triclinic Br1 Cl5 In1 Li1 Na2 [#1] by vdW-DF-cx (remark: doubtful: it includes the strain energy of another functional's geometry) => formation energy -1.65 eV per atom
trigonal ordered YGa0.5Al0.5N2 [#156] by GGA-PBEsol => formation energy -1.15 eV per atom
triclinic Ag1 Cd1 Cu1 S2 Se2 Sn1 [#1] by PET-OMat-S (machine-learned potential) => formation energy -0.36 eV per atom
monoclinic Ca3 Cd1 Cl4 F4 [#6] by rVV10 => formation energy -2.97 eV per atom